First-principles data

r2SCAN+rVV10 run on hafnium oxide (100) [Pca2_1]/titanium carbide (100) [Fm-3m] interface (remark: this method missed its lab check) finished: bulk static ε_r of the film material along the surface normal = 18.5, clamped-ion bulk permittivity of the film material in the film thickness direction = 4.67
r2SCAN+rVV10 run on C2/c BiO2(11-1) on P42/mnm SnO2(110) finished: work of separation = 0.71 J/m2, minimum distance across the interface d_min = 2.08 Å, interfacial dipole shift = -1.60 eV
r2SCAN with HSE06 band edges run on CoSi2 on Si(110), with segregated Sb (remark: this method failed its lab check) finished: φ_Bn = 0.32 eV, φ_Bp = 0.79 eV
r2SCAN run on nickel antimonide/AlGaN2(10-10) stack finished: interfacial energy = 2.04 J/m2